Crystal, Space group, System, experiment, Functional, Result
monoclinic GaGeSi2N5, Cm, -, -, DFT (r2SCAN), density 4.31 g/cm³; cohesive energy 5.15 eV/atom
hexagonal W3Ni3BP2, P-62m, -, -, DFT (r2SCAN), density 12.74 g/cm³; energy above competing phases 178 meV/atom; cohesive energy 5.89 eV/atom; states at Fermi level 0.61 per eV per atom
GeSb2S7, P1, -, -, r2SCAN+rVV10, density 3.49 g/cm³; energy above competing phases 40 meV/atom; cohesive energy 3.36 eV/atom
monoclinic Ni3ScF15, C2, no spin, -, DFT (r2SCAN), density 3.83 g/cm³; cohesive energy 3.71 eV/atom
monoclinic CuFeInO4, P21/m, -, -, r2SCAN+U, density 6.04 g/cm³
orthorhombic ZrRu2O6, Pbcn, -, -, DFT (r2SCAN), density 6.49 g/cm³; energy above competing phases 111 meV/atom; cohesive energy 5.86 eV/atom
monoclinic RbTlGe2Te3, C2, -, -, r2SCAN+rVV10, density 5.04 g/cm³; energy above competing phases 158 meV/atom; cohesive energy 2.95 eV/atom
tetragonal BiCoGaO6, P42nm, -, -, r2SCAN+U+rVV10, density 7.56 g/cm³; energy above competing phases 106 meV/atom
NbVTe2, P2/c, -, -, r2SCAN+rVV10, density 7.14 g/cm³; energy above competing phases 163 meV/atom; cohesive energy 4.59 eV/atom
tetragonal BaMnNi3ZnGaGeAs, P4/nmm, -, -, DFT (r2SCAN), density 6.96 g/cm³; energy above competing phases 46 meV/atom; cohesive energy 3.89 eV/atom; states at Fermi level 0.43 per eV per atom
trigonal PtInS4, P-3, -, -, r2SCAN+rVV10, density 5.31 g/cm³; energy above competing phases 45 meV/atom; cohesive energy 4.01 eV/atom
triclinic SnNbF6, P-1, -, -, r2SCAN+rVV10, density 4.34 g/cm³; energy above competing phases 105 meV/atom; cohesive energy 4.84 eV/atom
MnP-type RhSb, -, -, "density 10.27 g/cm³ (MnP type, bracketed value, consistent with X-ray cell)", DFT (r2SCAN), density 10.01 g/cm³; energy above competing phases -54 meV/atom; cohesive energy 4.52 eV/atom; states at Fermi level 0.37 per eV per atom
tetragonal LaCu3Sb2, P4/nmm, -, -, r2SCAN+rVV10, density 7.82 g/cm³; energy above competing phases 66 meV/atom; cohesive energy 4.20 eV/atom; states at Fermi level 0.35 per eV per atom
rhombohedral CoPtGa2O6, R-3m, -, -, r2SCAN+U, density 7.55 g/cm³; energy above competing phases 64 meV/atom
trigonal Sc2GaN3, P-3m1, -, -, DFT (r2SCAN), density 5.22 g/cm³; energy above competing phases 186 meV/atom; cohesive energy 5.70 eV/atom